DFT results

1. (K,Nb)-substituted perovskite CaTiO3 with 2 K_Ca and 2 Nb_Ti in a 8-f.u. cell, a single unstressed quasirandom cell of Cc symmetry, pseudocubic lattice parameters a ≤ b ≤ c: DFT (PBEsol) (remark: not checked against measurements; the perovskite cell's tilts and polarity may come from its cation order) maximum angular distortion of the unit cell from 90° 0.1 °